Calculated properties

r2SCAN gives Ca4Cu8SnGeAs6 in I-42m a density of states within about 0.4 eV of the Fermi level of 0.264 states/eV per atom.

r2SCAN gives Pt$_9$MnHf$_2$ in No. 139 (remark: not the ground state) a net moment of 0.4 μB per atom.

HSE06 gives SrNbNO2 in Ima2 (at 10 GPa) a volume of 13 Å³ per atom.

LDA gives MoHf$_6$Si in No. 200 an energy of formation of -0.1 eV per atom.

r2SCAN predicts that C5H5ClIAs in P21/m (at 2 GPa) has a mean electron mass of 1.43 electron masses.

r2SCAN-L predicts that Zn$_5$HgS$_4$Te$_2$ in No. 146 has a volume of 24 Å³ per atom.

PBE0 predicts that RbCd2Zn2As3 in P-4m2 has a calculated smallest direct gap of 1.561 eV.

HSE06+D3(BJ) predicts that PtTaSe$_4$ in No. 10 has a density of states within about 0.2 eV of the Fermi level of 0.333 states/eV per atom.

mBEEF gives Mg2LuWO6 in R3 a density of states within about 0.2 eV of the Fermi level of 0.812 states/eV per atom.

HSE06+BSE gives YLuSc2O6 in P-3m1 a refractive index at 589 nm with excitons of 2.005.

rVV10 predicts that C$_6$H$_2$Cl$_2$O$_4$ in No. 14 (at a pressure of 6 GPa) (remark: without LO-TO splitting) has a top optical phonon of 2904 cm⁻¹.

LDA gives C$_{17}$H$_{22}$B$_{10}$ in No. 2 (at a pressure of 2 GPa) a hole mass (harmonic mean over directions) of 3.141 m_e.